Pb2SiO4 (C2) by r²SCAN+rVV10 → formation energy -2.01 eV per atom; vs experiment: Pb2SiO4 (phase not stated): formation enthalpy -1309 kJ/mol (298.16 K, crystalline)
orthorhombic TiNb2Mo (Immm) by r²SCAN → formation energy -0.06 eV per atom
orthorhombic CsMnFeTe3 (C2221) by r²SCAN+rVV10 → formation energy -0.64 eV per atom
triclinic Pr8Mn7O24 (P-1) by r²SCAN+U → formation energy -2.93 eV per atom
trigonal Ag4PbSnTe4 (P-3m1) by HSEsol → formation energy -0.22 eV per atom
tetragonal Mn2TlPb2As2 (I4mm) by r²SCAN → formation energy -0.20 eV per atom
orthorhombic YCo2In (Pmma) by r²SCAN → formation energy -0.29 eV per atom
YS2 (P21/c) by HSE → formation energy -1.92 eV per atom
rhombohedral CsAsF6 (R-3) by PBE0 → formation energy -2.58 eV per atom
rhombohedral Cs3TlF6 (R-3) by r²SCAN → formation energy -2.65 eV per atom
CuGe4P3 (R3m) by GGA-PBE → formation energy -0.04 eV per atom
tetragonal PbSn2BrF5 (P4mm) by r²SCAN+rVV10 → formation energy -2.23 eV per atom